First-principles data

Formula  Symmetry  Functional  Remark  Energy of mixing from GaAs and BAs in the F-43m structure [meV/atom]
As2BGa  P-4m2, #115  PBE+D4  doubtful: the cell and its end members may not have kept one structure  185.2